DFT results

We ran HSE06 hybrid DFT on Pd2NiAu(110) (P4/mmm) (7.9 Å film) (remark: doubtful: the cells may be in different spin or electronic states, so their differences needn't come from the stated change) and found that its D(E) averaged from about 0.2 eV below to about 0.2 eV above E_F is 0.268 states/eV per atom and its electron spin polarization in an energy window around E_F is -33.14 %.

When the (001) surface of Pd2Al (Pnma) (3.9 Å film) is calculated with HSE03 (remark: doubtful), the D(E) averaged from about 0.2 eV below to about 0.2 eV above E_F is 0.336 states/eV per atom.

When LaPtRhGe2 (P4/nmm) is calculated with r2SCAN+SOC, the D(E) averaged from about 0.2 eV below to about 0.2 eV above E_F is 0.409 states/eV per atom.

We ran GGA-PBEsol on W5Ag3 (Immm) and found that its D(E) averaged from about 0.2 eV below to about 0.2 eV above E_F is 0.651 states/eV per atom, its arithmetic mean of the Voigt and Reuss shear moduli is 70.58 GPa, its polycrystalline Young's modulus (Hill) is 192.7 GPa, its Voigt-Reuss-Hill Poisson ratio ν_VRH is 0.365, its v_L (polycrystal) is 4.525 km s⁻¹ and its transverse acoustic velocity v_T in polycrystalline form is 2.087 km s⁻¹.

When Fe5Zn(010) (Cmmm) (17.8 Å film) is calculated with r2SCAN meta-GGA, the D(E) averaged from about 0.2 eV below to about 0.2 eV above E_F is 0.561 states/eV per atom, the electron spin polarization in an energy window around E_F is -47.06 % and the largest local spin magnetic moment μ_spin is 2.918 μB.

When Cr4AlTe8(001) (F-43m) (16.6 Å film) is calculated with r2SCAN meta-GGA, the D(E) averaged from about 0.2 eV below to about 0.2 eV above E_F is 0.241 states/eV per atom, the electron spin polarization in an energy window around E_F is 63.84 % and the largest local spin magnetic moment μ_spin is 3.257 μB.

When Mg2Au3Bi (P4/mmm) is calculated with rVV10, the D(E) averaged from about 0.2 eV below to about 0.2 eV above E_F is 0.363 states/eV per atom.

When NbSiC2(100) (Pmn21) (7.9 Å film) is calculated with GGA-PBEsol, the D(E) averaged from about 0.2 eV below to about 0.2 eV above E_F is 0.371 states/eV per atom.

We ran r2SCAN+D3(BJ) on MgSc5Ir4(110) (P4/mmm) (4.4 Å film) (remark: doubtful) and found that its D(E) averaged from about 0.2 eV below to about 0.2 eV above E_F is 0.652 states/eV per atom.

When MgHf4Zr5 (P4/mmm) is calculated with GGA-PBEsol, the D(E) averaged from about 0.2 eV below to about 0.2 eV above E_F is 1.260 states/eV per atom.

We ran r2SCAN meta-GGA on the (11-20) surface of Ba6Pd2Zn (P-31m) (11.8 Å film) and found that its D(E) averaged from about 0.2 eV below to about 0.2 eV above E_F is 0.758 states/eV per atom.

When a sheet of Ti3Te2 (I4/mmm) (3 layers) is calculated with r2SCAN+D3(BJ), the D(E) averaged from about 0.2 eV below to about 0.2 eV above E_F is 0.744 states/eV per atom.